Simulation summary

Compound; Space group; Theory; Energy separation ΔE to the next valence band [eV]
F5SbSr; Pbcm; r2SCAN meta-GGA; 0.00
K2Cu2GeBr6; C2/m; r2SCAN+rVV10; 0.16